compound & case & functional & remark & principal value of A(⁶⁹Ga) closest to zero [MHz] & ⁶⁹Ga principal hyperfine coupling constant (second largest in magnitude) [MHz] & gallium-69 hyperfine parameter along the principal axis of strongest coupling [MHz] \\
\hline
alpha-gallium(III) nitride & missing N atom paired with a P dopant on a N site, charge 0, spin 1/2, about Cs symmetry, nucleus: Ga with 4 N at 1.93 to 1.94 Å, 6.19 Å from the atom with the most spin & HSE06 & the isotropic part lacks core polarization & 53.1 & 53.3 & 67.7 \\